- YCo2Ge2 in No. 129, (100) slab, 8.0-Å-thick slab: r²SCAN+rVV10 DOS within ~0.2 eV of EF 0.648 states/eV per atom
- Pd3In7 in No. 229, Pt_Pd, substituted fraction x = 1/12: r2SCAN DOS within ~0.4 eV of EF 0.218 states/eV per atom
- W2Ru5Ir in No. 139: r²SCAN+SOC DOS within ~0.4 eV of EF 0.743 states/eV per atom
- MoReS2Se2 in No. 6: r²SCAN+D3(BJ) formation energy per atom -0.60 eV atom⁻¹